Computed values

GeSi8C3 [Cm] | rev-vdW-DF2 | density of states within about 0.4 eV of the Fermi level 0.103 states/eV per atom
WMo2ReS8 [P3m1], +3% shear strain between [1-100] and [11-20] | DFT (PBE) | density of states within about 0.4 eV of the Fermi level 0.255 states/eV per atom